{"formula": "thermal ALD of ZrSi2 onto the Si-terminated ZrSi2(021) substrate (c < a < b axis convention) from ZrBr4, then SiH3CH3", "case": "doses: 10 Pa for 2 s then 100 Pa for 10 s, with 5 s purges", "xc": "a mean-field microkinetic model on optB88-vdW//rev-vdW-DF2 (worse than guessing on published processes)", "remark": "this model missed its lab check; saturation is unsure, as dense layers rebuild the surface; no growth of ZrSi2, with solid C favoured; that may be false, as this functional puts deposition too far uphill; not yet steady", "net growth per cycle (GPC) of Si at 300 °C [atoms/nm²]": 0.011, "net growth per cycle (GPC) of Zr at 300 °C [atoms/nm²]": 0.0056}
{"formula": "thermal ALD of TiSi2 on Si-terminated C49-TiSi2(021) (axes a < c < b) from Ti(N(CH3)2)3Cp, then SiH3Cl", "case": "doses: 10 Pa for 2 s then 100 Pa for 10 s, with 5 s purges", "xc": "a mean-field microkinetic model on optB88-vdW//rev-vdW-DF2 (worse than guessing on published processes)", "remark": "this model missed its lab check; the model has no sink for the precursor's carbon, so any that stays limits growth; saturation is unsure, as dense layers rebuild the surface; no growth of TiSi2, with solid SiC favoured; that may be false, as this functional puts deposition too far uphill", "net growth per cycle (GPC) of Si at 200 °C [atoms/nm²]": 0.00, "net growth per cycle (GPC) of Ti at 200 °C [atoms/nm²]": 0.00, "net growth per cycle (GPC) of Si at 300 °C [atoms/nm²]": 0.00, "net growth per cycle (GPC) of Ti at 300 °C [atoms/nm²]": 0.00, "net growth per cycle (GPC) of Si at 400 °C [atoms/nm²]": 0.00, "net growth per cycle (GPC) of Ti at 400 °C [atoms/nm²]": 0.00}